Crystal; Symmetry; Theory; Result
CuGaSi2As4; I-4; r²SCAN; formation energy -0.2 eV/atom
GeHgS; Cmc2₁, orthorhombic; r²SCAN+rVV10; volume 25 Å³/atom